Simulation summary

When an N vacancy near the interface of SiO2 on the polar faces of Al0.25Ga0.75N (0.7 Å into the Al0.25Ga0.75N from interface 2, the N face, (000-1), of Al0.25Ga0.75N against SiO2, at a site bonded to 1 Al + 2 Ga + 1 Si) is calculated with HSE (remark: one site in one model; the defect moves or rebonds away from this site; this method missed its lab check), the +1/0 trap level above the Al0.25Ga0.75N valence band edge is 3.68 eV, the depth of the (+1/0) level below the Al0.25Ga0.75N conduction band minimum is 0.04 eV, the +1/0 CTL referenced to the VBM of amorphous SiO2 is 4.56 eV and the thermodynamic transition level (+1/0), energy below the conduction band minimum of amorphous SiO2 is 2.92 eV.
When an N vacancy near the interface of Si3N4 on polar Al0.25Ga0.75N surfaces (5.0 Å on the a-Si3N4 side of interface 1, Al0.25Ga0.75N(0001) metal face, site bonded to 3 Si atoms) is calculated with TASK (remark: one site in one model; includes a wider rearrangement of the stack; the same calculation in HSE06 missed its lab check), the +1/0 trap level above the Al0.25Ga0.75N valence band edge is 2.25 eV and the 0/-1 trap level above the Al0.25Ga0.75N valence band edge is 3.17 eV.
We ran HISS on N on O's site near the interface of Al2O3 on Al0.25Ga0.75N(0001) (1.0 Å into the amorphous Al2O3 from interface 1, the Ga face, (0001), of Al0.25Ga0.75N against Al2O3, at a site bonded to 2 Al + 1 Ga) (remark: one site in one model; includes a wider rearrangement of the stack; not converged with the cell's size; the same calculation in HSE06 missed its lab check) and found that its +2/0 trap level above the Al0.25Ga0.75N valence band edge is 1.60 eV.